Simulation summary

| compound | space group | system | theory | remark | surface energy σ [J/m²] | experiment |
|---|---|---|---|---|---|---|
| TiAgAl2 | I-4m2 | (100) surface, 3.9 Å film | r2SCAN+SOC | - | 1.71 | - |
| (010) monoclinic Ge2Si5C surface | Cm | 3.7-Å-thick slab | HSE06 | doubtful: it includes the strain energy of another functional's geometry | 0.97 | - |
| (110) cubic RuCo2Al surface | Fm-3m | 8.2-Å-thick slab | PBEsol | - | 2.35 | - |
| (001) monoclinic FeCo2 surface | C2/m | 7.9-Å-thick slab | PBEsol | - | 3.03 | - |
| monoclinic aluminum(III) oxide (Al2O3) | P21/c | (010) surface plane, 12.0-Å-thick slab | PBEsol | - | 1.29 | Al2O3 (phase not stated): mean surface energy = 0.905 J/m² (face) |
| ScCuOS | P4/nmm | (101) surface, 6.6 Å film | r²SCAN | - | 0.41 | - |
| (100) tetragonal PdAuAgIn surface | I-4m2 | 8.3-Å-thick slab | PBEsol | - | 1.15 | - |
| (110) cubic HfAgCuIn surface | F-43m | 13.8-Å-thick slab | r2SCAN+SOC | doubtful: it includes the strain energy of another functional's geometry | 1.29 | - |
| (110) cubic InNiBi surface | F-43m | 9.0-Å-thick slab | r²SCAN | - | 0.57 | - |
| HfZr3VN5 | I4mm | (110) surface, 6.7 Å film | MACE-MPA-0 (machine-learned potential) | not the ground state | 1.30 | - |
| (100) tetragonal SrCd2Ge2 surface | I4/mmm | 8.9-Å-thick slab | LDA | doubtful: it includes the strain energy of another functional's geometry | 0.82 | - |
| (11-20) rhombohedral Sc4IrCoNi2 surface | R-3m | 6.6-Å-thick slab | BLYP | doubtful: it includes the strain energy of another functional's geometry | 1.28 | - |
| (110) tetragonal MgZr2Mo surface | P4/mmm | 9.6-Å-thick slab | vdW-DF-cx | doubtful: it includes the strain energy of another functional's geometry | 1.86 | - |
| (101) tetragonal Pt4PdZn5 surface | P4/mmm | 11.2-Å-thick slab | r2SCAN+SOC | doubtful: it includes the strain energy of another functional's geometry | 1.84 | - |
| (100) orthorhombic NaCaClBr2 surface | Cmcm | 4.1-Å-thick slab | r²SCAN | - | 0.27 | - |
| (001) monoclinic Ti2V2C3 surface | C2/m | 14.8-Å-thick slab | HSE12s | doubtful: it includes the strain energy of another functional's geometry | 2.20 | - |
| (110) monoclinic In8Sn3 surface | C2/m | 4.3-Å-thick slab | WC | doubtful: it includes the strain energy of another functional's geometry | 0.55 | - |
| ZnPbF6 | R-3 | (10-10) surface, 7.6 Å film | vdW-DF3-opt2 | doubtful: it includes the strain energy of another functional's geometry | 0.68 | - |
| L12 CrPt3 | Pm-3m | (311) surface, 3.5 Å film | HISS | doubtful: it includes the strain energy of another functional's geometry | 1.90 | - |
| (110) cubic RuPtZnAl surface | F-43m | 8.5-Å-thick slab | r²SCAN | - | 2.10 | - |
| tetragonal dibarium germanate (Ba2GeO4) | I4/mmm | (001) surface plane, 6.5-Å-thick slab | HSEsol | doubtful: it includes the strain energy of another functional's geometry | 0.37 | - |
| (100) monoclinic MgAu8Al2 surface | C2/m | 13.8-Å-thick slab | r²SCAN | doubtful: it includes the strain energy of another functional's geometry | 0.94 | - |
| (110) tetragonal Y5Ir4In surface | P4/mmm | 7.1-Å-thick slab | HSE06 | doubtful: it includes the strain energy of another functional's geometry | 1.33 | - |
| (100) monoclinic Nb2W2Mo3 surface | C2/m | 9.9-Å-thick slab | vdW-DF-cx | doubtful: it includes the strain energy of another functional's geometry | 3.64 | - |